DFT results

vdW-DF-cx run on PSF3 (Pmn21), at 2 GPa finished: calculated band gap = 4.95 eV
r²SCAN run on ZnSe (Fm-3m), at 8 GPa finished: calculated band gap = 0.00 eV; vs experimental value: ZnSe (F-43m): band gap = 2.7 eV (p-type)
PBEsol run on UCoGe (P63/mmc) finished: ΔHf = -0.31 eV atom⁻¹
MACE-MPA-0 (machine-learned potential) run on GaBN2 (P3m1), -1% biaxial strain in the (0001) plane finished: ΔE vs. the undeformed cell = 2.343 meV per atom, avg. in-plane stress (+ = tension) = -4.400 GPa
r²SCAN run on Ag₄Sb₄Sr (I4/m, tetragonal) (remark: doubtful: it includes the strain energy of another functional's geometry) finished: ΔHf = -0.09 eV atom⁻¹
PBEsol run on Heusler AlCo₂Ta, -1% (001) biaxial strain finished: volume = 12.7 A^3/atom
PBEsol run on CuO₇ScV₂ (C2, monoclinic) (remark: doubtful: it relaxed to a cell whose proportions differ from the given one's by over 8%) finished: ΔHf = -2.42 eV atom⁻¹
TM run on Cd₅S₄Se (I4/m, tetragonal) finished: calculated band gap = 0.40 eV
r²SCAN run on Ge₂Hf₃Ni₃Si (P-62m, hexagonal), (10-10) biaxial strain, ε∥ = +3.6%, ε⊥ = 0 finished: density of electronic states g(E) within roughly 0.2 eV on either side of the Fermi level = 0.476 states/eV per atom, avg. in-plane stress (+ = tension) = 12.05 GPa
PBEsol run on Hg₃Ta (P-6m2, hexagonal) finished: volume = 19.9 A^3/atom
PBEsol run on Ruddlesden–Popper Sr3Ti2O7 (I4/mmm) finished: directionally averaged hole effective mass (harmonic mean) = 1.359 m0
r2SCAN+rVV10 run on MoReSe₆Ti (Cm, monoclinic), -3.6% (010) biaxial strain finished: density of electronic states g(E) within roughly 0.2 eV on either side of the Fermi level = 0.221 states/eV per atom, ΔE vs. the undeformed cell = 21.10 meV per atom, avg. in-plane stress (+ = tension) = -4.645 GPa
PET-OMat-S (machine-learned potential) run on As₄GeHg₂Si (P1, triclinic) finished: volume = 26.2 A^3/atom
r²SCAN run on C₄CrMo₂W (Amm2, orthorhombic) finished: a = 2.880 Å, lattice constant b = 5.558 Å, cell parameter along the c axis = 9.923 Å, mass per unit volume = 9.950 g/cm³, mean nearest-neighbour (NN) spacing = 2.136 Å
HSE06 run on Hg₄Mg₃Se₂Te₅ (R3m, rhombohedral), -1.6% uniaxial deformation along [0001] finished: calculated lowest direct bandgap = 0.608 eV, ΔE vs. the undeformed cell = 1.402 meV per atom, tension-positive uniaxial stress = -0.872 GPa
PET-MAD-S 1.6 (machine-learned potential) run on NiPdPt₂Zr₄ (Pm, monoclinic), +0.8% (001) biaxial strain finished: volume = 18.6 A^3/atom
GAM run on Al₆O (R-3m, rhombohedral), fixed Ga₆O cell finished: calculated band gap = 0.00 eV
HSE06 run on Mg₄Sn₃ (Immm, orthorhombic), [100], [010] shear strain component = +1.8% finished: density of electronic states g(E) within roughly 0.2 eV on either side of the Fermi level = 0.321 states/eV per atom, ΔE vs. the undeformed cell = 0.386 meV per atom, shear stress = 0.286 GPa
HSEsol run on NdPd2Sn2 (I4/mmm), -3% uniaxial strain along [100] finished: maximum site-projected spin moment = 3.100 Bohr magnetons
PBEsol run on AlIn₂P₄Y (I4/mmm, tetragonal) finished: ΔHf = -0.42 eV atom⁻¹
LDA run on Hf₂N₄VZr (Pmmm, orthorhombic), under 3 GPa pressure finished: total magnetic moment per atom = 0.00 μB/atom
r²SCAN run on Sr3Sb2O8 (R-3m) finished: calculated band gap = 3.35 eV
LDA run on CO (Pnma, orthorhombic) finished: effective mass of electrons = 1.72 m0
SevenNet-l3i5 (machine-learned potential) run on NO₂SrTa (P4mm, tetragonal) finished: incompressibility = 134 GPa
PBEsol run on KVHFI2 (Pmmm) finished: mass per unit volume = 4.215 g/cm³, mean nearest-neighbour (NN) spacing = 2.436 Å, a = 3.831 Å, lattice constant b = 3.933 Å, cell parameter along the c axis = 9.515 Å, mean distance between the I site and its first-shell neighbors = 2.691 Å
r²SCAN run on CdMgSe₂ (C2/m, monoclinic), fixed MgPbSe₂ cell finished: calculated band gap = 0.61 eV
r²SCAN run on Pt6AlIn (P4/mmm), P4/mmm order with 33% unlike pairs finished: calculated band gap = 0.00 eV
HSE06 run on Al₅As₃NP (R3m, rhombohedral), under 6 GPa pressure finished: relative volume change = -5.814 %
r²SCAN run on Ti2W7 (P-3m1), +3.6% uniaxial strain along [1-100] finished: density of electronic states g(E) within roughly 0.2 eV on either side of the Fermi level = 0.643 states/eV per atom, ΔE vs. the undeformed cell = 12.03 meV per atom, tension-positive uniaxial stress = 7.216 GPa
PBEsol run on AgCS3 (R-3c) finished: density of electronic states g(E) within roughly 0.2 eV on either side of the Fermi level = 0.404 states/eV per atom
SevenNet-0 (machine-learned potential) run on Co2PdFe9 (P4/mmm) finished: VRH shear modulus G = 34.45 GPa, Hill-averaged Young's modulus = 98.64 GPa, elastic constant C11 = 321.4 GPa, elastic constant C12 = 157.9 GPa, elastic constant C13 = 238.2 GPa, elastic constant C33 = 254.6 GPa
PBEsol run on OScSe (P-1, triclinic) (remark: doubtful: the k-mesh, or the interpolation on it, may be too coarse) finished: incompressibility = 37 GPa